DFT results

* wurtzite GaN [P63mc], As on N's site next to Mg on Ga's site, charge 0, spin 1/2, about C3v symmetry, nucleus: Ga with 3 N at 1.92 to 1.94 Å and 1 As at 2.29 Å, 2.29 Å from the atom with the most spin, mean of 3 alike: r2SCAN on HSE06 geometries (remark: the isotropic part lacks core polarization; in a test radical the isotropic part was over 25% off the all-electron value) ⁶⁹Ga isotropic hyperfine coupling -37.1 MHz, axial hyperfine coupling constant b of ⁶⁹Ga (with A∥ = a + 2b) 4.26 MHz